Formula  Symmetry  System  Method  Remark  Result
the reaction Si3H8* → SiH3SiH2SiH2* + H* on Co/Si-terminated CoSi(100) precovered with 2.6 acac per nm²  -  1.56 nm² cell, acac: acetylacetonate  optB88-vdW//rev-vdW-DF2  the same calculation in rev-vdW-DF2 missed its lab check on clean surfaces' barriers  reverse activation barrier from the separately adsorbed products 0.32 eV; energy of the transition state relative to the gas-phase reactant -0.84 eV
N on C's site with added H near the interface of nitrided SiO2 on the polar faces of 4H-SiC  -  6.4 Å into the 4H-SiC from interface 1, the Si face, (0001), of 4H-SiC against nitrided SiO2  HISS  one site in one model; a metastable level in HSE06; the passivant doesn't stay bonded at the defect; its depth differs with its charge; the same calculation in HSE06 missed its lab check  transition level above valence band of 4H-SiC (+2/+1) 2.24 eV
SiH2(OH)-SiH3 + HF2⁻ + NH4⁺ (aqueous Si–Si cleavage, Si cluster model)  -  3 further explicit waters, etchant at 1 mol/L, its parts already together, an alternative to the lowest path found, associative path  r²SCAN-D4/SMD//B3LYP-D4  this method missed its lab check  Gibbs energy barrier at 25 °C (largest rise from the reactants or any minimum reached first) 82.5 kJ/mol
clean GaP(001) (2×4) surface reconstructed with mixed dimers  -  reaction Si2H6(g) → SiH3* + SiH3* (dissociative adsorption; SiH3 goes to the Ga atom and SiH3 to the P atom) at the two atoms of one dimer (bare Ga and bare P), 2.36 nm² cell  r²SCAN+rVV10  charges from the smooth valence density  Bader charge of the reacting Ga atom at the transition state 0.48 e; Bader charge of the reacting P atom at the transition state -0.94 e
the gas-phase protolysis RuCl3F + HF → RuCl2F2 + HCl  -  -  PW6B95-D3(BJ)//ωB97X-D3(BJ)  the same calculation in ωB97M-V missed its lab check on transition metals' reaction enthalpies; a ground state's spin is unsure  reaction enthalpy at 298 K 52.8 kJ/mol
HfO2  P21/c, No. 14  cleavage fracture along a (-111) sheet of H_i defects, baddeleyite structure, axes a < b < c, β = 100°, 4.57 H per nm² or 2 per primitive cell of the plane, neutral cell, cut between atomic planes 0.67 Å apart, with O outermost on both sides  r2SCAN  -  rigid separation energy (at a rigid opening of 0.25 Å) 0.362 J/m²; rigid separation energy (at a rigid opening of 0.39 Å) 0.708 J/m²; rigid separation energy (at a rigid opening of 0.45 Å) 0.861 J/m²; rigid separation energy (at a rigid opening of 0.65 Å) 1.342 J/m²; rigid separation energy (at a rigid opening of 0.9 Å) 1.837 J/m²; rigid separation energy (at a rigid opening of 1.4 Å) 2.470 J/m²
polar orthorhombic (Pca21) HfO2 with Si on 3.12% of the cation sites and Ce on 3.12% of the cation sites  -  stress-free, one quasi-random Hf30SiCeO64 cell  r²SCAN+rVV10  not checked against measurements; uncertain, as one strain is very soft  Hill bulk modulus 212 GPa; Hill shear modulus 108 GPa
the gas-phase ligand exchange HfF4 + In(CH3)3 → Hf(CH3)F3 + In(CH3)2F  -  -  PBE0-D3(BJ)//ωB97X-D3(BJ)  not checked against measurements  reaction enthalpy at 298 K 91.0 kJ/mol
Zr  P63/mmc, No. 194  interstitial Cr diffusion  optB86b-vdW on r²SCAN geometries  the same calculation in r2SCAN missed its lab check  energy of the highest saddle above the substitutional guest 0.92 eV
Al2O3 on arsenic-terminated (001) In0.5Ga0.5As  -  As atom (bonded to 1 Ga at 2.42 Å, 1 Al at 2.47 Å and 1 In at 2.66 Å; 5.5 Å from the defect's centre; 1.0 Å into the In0.5Ga0.5As from the interface) at a regular As-As bond with added 2 H (charge 0; 1.2 Å into the In0.5Ga0.5As from the interface) in a stack  r²SCAN ΔSCF on HSE06 geometries  atoms' shifts narrowly missed their lab check; one small model of the interface; the alloy is an ordered stand-in; atoms move off their sites  core-level As 3d binding-energy shift (relative to the same atom without the defect) 0.24 eV
gaseous SbH2(NMe2)  -  name: (dimethylamido)dihydridoantimony  binary-encounter-Bethe (BEB) theory on G0W0 levels//ωB97X-D3(BJ)  not checked against measurements  electron energy at the peak of the ionization cross section 66 eV
hydrogen-passivated Si(100)-2×1 surface with a single H on every dimer atom  -  C atom (in C4H10O2Sb; bonded to 3 H and C; one of 2 alike) of the adsorbed product of the step Si-H* + Sb(OEt)3 → Si-Sb(OEt)2* + EtOH, coverage 0.85 per nm²  PBEsol ΔSCF on r²SCAN+rVV10 geometries  its lab check passed, but had no case like this; the product may have lower forms; less sure, as electrons probably drifted into a level that the hole pulls down  core-level C 1s binding energy (from the vacuum level of the adsorbate-free surface, calibrated to one measured line) 289.46 eV
polar orthorhombic (Pca21) ZrO2 with Sc on 12.5% of the cation sites and compensating vacancies on 3.12% of the O sites  -  clamped to the polar phase's (001) plane at -2% biaxial strain, in its own lowest orientation, one quasi-random Zr28Sc4O62 cell  r²SCAN+rVV10  -  mean Bader charge of Sc 2.12 e; mean Bader charge of Zr 2.68 e; mean Bader charge of O -1.35 e
(111)-oriented bixbyite Y2O3 with 1.5 oxygen atoms per nm² of its clean surface exchanged for bromine at 2 Br per O  -  1.94 nm² cell  r²SCAN+rVV10  -  highest occupied level of the slab's upper half (relative to vacuum) -7.04 eV; lowest unoccupied level of the slab's upper half (relative to vacuum) -2.47 eV
In-Ga-O in the amorphous phase (In:Ga at. ratio 1:5)  -  Ga atom (bonded to 5 O at 1.81 to 2.20 Å), defect-free, quenched sample 5  HSE06 on r²SCAN geometries  such values missed their lab check; a learned potential made the glass; the sign means little, as η is near 1  quadrupole coupling C_Q of ⁷¹Ga -24.1 MHz
Ga-Zn-O in the amorphous phase (Ga:Zn at. ratio 5:1)  -  Ga atom (bonded to 5 O; 2.03 Å from the defect) at an O vacancy holding one H (charge +1; as H on metal; the missing O was bonded to 3 Ga; nearest metals Ga at 1.8 Å, Ga at 1.8 Å, Ga at 2.0 Å, Zn at 2.9 Å and Ga at 3.0 Å)  r2SCAN  not checked against measurements; a learned potential made the glass; without the cell's charged background, about 0.2 eV higher per unit of positive charge; with the core hole its sign may differ  initial-state Ga 1s binding-energy shift (relative to its element's mean in the defect-free film) 0.23 eV; initial-state Ga 1s binding-energy shift (relative to the same atom without the defect) 0.38 eV
Ga-Zn-O in the amorphous phase (Ga:Zn at. ratio 1:5)  -  O atom (bonded to 1 Ga and 3 Zn; 2.95 Å from the defect) at an O vacancy (charge 0; the missing O was bonded to 4 Zn; nearest metals Zn at 1.5 Å, Zn at 1.8 Å, Zn at 1.9 Å, Zn at 2.5 Å and Zn at 3.3 Å)  r2SCAN  such values missed their lab check; a learned potential made the glass  quadrupole coupling C_Q of ¹⁷O -2.84 MHz; field-gradient asymmetry η 0.49
alpha-MoTe2  -  interstitial Li atom, with the pure elements as reservoirs  r²SCAN+rVV10 with HSE06 band edges  a lower state may be missing; not checked against measurements  formation energy with Fermi level in mid gap -0.70 eV; most stable charge with Fermi level in mid gap 1 e
freely suspended single-layer graphene  -  one impact of a neutral 25 eV Cl atom, incident along the normal, on a line that passes 1.10 Å from C at the top and 1.11 Å from C at the top, slab at 0 K, depths below the host's highest atom, negative above it  r²SCAN molecular dynamics  one trajectory, not a mean  depth of the projectile (at 52.9 fs) -0.58 Å; depth of the projectile (at 73 fs) -1.09 Å; depth of the projectile (at 90 fs) -1.69 Å
cleavage of Si-O in Si(C6H5)(OH)2-OSiH3 by H3PO4 in water, Si(C6H5)(OH)2-OSiH3 being a cluster model of either a low-k film or a silane monolayer  -  3 further explicit waters, etchant at 1 mol/L, an alternative to the lowest path found, associative path  LC-ωPBE-D3(BJ)/SMD//B3LYP-D4  this method missed its lab check  Gibbs energy barrier at 25 °C (largest rise from the reactants or any minimum reached first) 75.1 kJ/mol
Ni(CH2CHCH2)2* → Ni(CH2CHCH2)(CH2CCH2)* + H* over Ni-terminated δ-Ni2Si(100) (axes b < a < c) in the presence of 5.7 Cl per nm²  -  1.05 nm² cell  RPBE//rev-vdW-DF2  the layer rearranges into a higher form than its reference, and a lower one may exist; DFT didn't follow the whole path  energy of the transition state relative to the gas-phase reactant 1.80 eV
In-Zn-O in the amorphous phase (In:Zn at. ratio 5:1)  -  Zn atom (neighbours O at 1.89, 2.02, 2.03 and 2.05 Å; nearest metal In at 2.77 Å; 1.33 Å from the defect) at an O vacancy (charge +2; the missing O was bonded to 3 In and 1 Zn; nearest metals Zn at 1.3 Å, In at 2.3 Å, In at 2.4 Å, In at 2.9 Å and Zn at 3.2 Å)  HSE06 ΔSCF on r²SCAN geometries  not checked against measurements; a learned potential made the glass; includes a lasting rearrangement of the glass; without the cell's charged background, about 0.2 eV higher per unit of positive charge  core-level Zn 2p binding-energy shift (relative to its element's mean in the defect-free film) 0.68 eV
clean (110) surface of InSb  -  reaction AsH2C(CH3)3(g) → AsHC(CH3)3* + H* (dissociative adsorption; AsHC(CH3)3 goes to the In atom and H to the Sb atom) at two bonded surface atoms (bare In and bare Sb), 1.80 nm² cell  r²SCAN+rVV10  -  As-In distance at the transition state (a bond that the reaction forms) 2.67 Å; H-Sb distance at the transition state (a bond that the reaction forms) 1.90 Å; As-H distance at the transition state (a bond that the reaction breaks) 1.97 Å; lower bound on the transition state's imaginary frequency 538 cm-1
fivefold site on the (01-12) surface of GaF3  -  ligand transfer F* + Hhfac → hfac* + HF, which hands hfac to a top Ga atom (originally bonded to 5 F), 2.01 nm² cell  r²SCAN+rVV10  -  zero-point correction to the activation barrier (from the adsorbed state) -0.06 eV; zero-point correction to the transition-state energy (relative to the separated reactants) -0.05 eV; zero-point correction to the adsorption energy before reaction 0.01 eV; zero-point correction to the reaction energy (from the separated reactants to the separated products) -0.10 eV
F-covered amorphous Al2O3 (7.2 F atoms/nm²)  -  ligand transfer F* + SiCl(CH3)3 → Cl* + SiF(CH3)3, which hands Cl to a top Al atom (originally bonded to 2 O and 2 F), 1.11 nm² cell  transition-state theory on RPBE//r²SCAN+rVV10  r2SCAN+rVV10 missed its lab check on barriers; one patch of a glass that a learned potential made; the barrier may be largely the molecule's release from another site; the surface is metastable, as it has a lower form  log10 of the rate of crossing the barrier in s⁻¹ (from the gas at 1 Torr, per free site, 150 °C) -12.1; log10 of the rate of crossing the barrier in s⁻¹ (from the gas at 1 Torr, per free site, 250 °C) -9.8; log10 of the rate of crossing the barrier in s⁻¹ (from the gas at 1 Torr, per free site, 350 °C) -8.2; log10 of the rate constant of crossing the barrier in s⁻¹ (from the adsorbed state, 150 °C) -1.5; log10 of the rate constant of crossing the barrier in s⁻¹ (from the adsorbed state, 250 °C) 1.0
reaction AlH(CH3)2I* + Cu* → Al(CH3)2I* + CuH* on Al/Cu-terminated θ-CuAl2(101)  -  -  optB88-vdW//rev-vdW-DF2  this method puts whole depositions too far uphill; a bond is so stretched that an adsorbate may be little more than its pieces; an adsorbate has partly split  reaction energy (each species adsorbed separately) 0.17 eV
polar orthorhombic (Pca21) Hf0.5Zr0.5O2 with Mg on 6.25% of the cation sites and compensating vacancies on 3.12% of the O sites  -  (111) film at 0% biaxial strain, one quasi-random Hf15Zr15Mg2O62 cell, uniform polarization reversal with oxygen crossing the cation planes, through Pbcm  r2SCAN  not checked against measurements  switching barrier 170.5 meV per formula unit; energy of the reversed state relative to the start, with the dopants left in place 19.0 meV per formula unit; spontaneous polarization (half the charge switched along c) 70.0 μC/cm²
beta-Ga2O3  -  Be substituting for Ga neighboring Be substituting for Ga, charge -1, spin 1/2, on the Ga site with 4 O at a mean 1.84 Å and the Ga site with 4 O at a mean 1.84 Å, about Cs symmetry, nucleus: O with 3 Ga at 1.84 to 1.94 Å, 2.64 Å from the atom with the most spin  r²SCAN on HSE06 geometries  -  quadrupole coupling eQVzz/h of ¹⁷O 4.62 MHz; net spin on the atom (in its Voronoi cell) 0.080 electrons
Ta  Im-3m, No. 229  N–vacancy complex, vacancies in equilibrium, under 1 bar each of NH3 and H2, if no compound forms  r2SCAN  not checked against measurements; beyond the dilute limit, so only a formal value  log10 of the solubility in N atoms per host atom (400 °C) -1.0; log10 of the solubility in N atoms per host atom (800 °C) 0.5
reaction [TaO(OH)3(H2O)2] + C9H7NO ⇌ [Ta(C9H6NO)(OH)4] + 2 H2O in aqueous solution  -  ligand, in any protonation state: 8-hydroxyquinolinate  ωB97M-V/C-PCM//B3LYP-D4 with no outer waters  not checked against measurements, and ωB97M-V/SMD's mean absolute error on binding constants is 9.3 log units  log10 of the equilibrium constant at 25 °C 11.9
amorphous In-Ga-Zn-O (In:Ga:Zn = 2:3:1)  -  22 O atoms (those within 4 Å of the defect) at an O vacancy with one H 5.5 Å away (charge +1; as H on metal; the missing O was bonded to 1 In and 2 Ga; the metals nearest to the vacant site are Ga at 1.8 Å, Ga at 2.1 Å, In at 2.3 Å, Ga at 2.8 Å and Ga at 3.3 Å)  r2SCAN  not checked against measurements; a learned potential made the glass; without the cell's charged background, about 0.2 eV higher per unit of positive charge  mean initial-state O 1s binding-energy shift (relative to the same atoms without the defect) 0.11 eV
Si0.5Ge0.5(100) fully covered by OH–Si–Ge–H dimers, with the adsorbates on alternating sides of the row  -  etch step (*GeH)(*Si)2Si(OH) + HCl(g) → (*GeH)(*Si)2SiCl + H2O(g) (HCl replacing OH), at the Si that starts bonded to O at 1.66, Si at 2.35, Si at 2.36 and Ge at 2.47 Å, whose 1.66 Å bond breaks, 1.22 nm² cell  transition-state theory on RPBE//r²SCAN+rVV10  r2SCAN+rVV10 missed its lab check on barriers; one random arrangement of the alloy  log10 of the rate of crossing the barrier in s⁻¹ (from the gas at 1 Torr, per free site, 25 °C) -12.9; log10 of the rate of crossing the barrier in s⁻¹ (from the gas at 1 Torr, per free site, 250 °C) -6.4; log10 of the rate of crossing the barrier in s⁻¹ (from the gas at 1 Torr, per free site, 600 °C) -2.8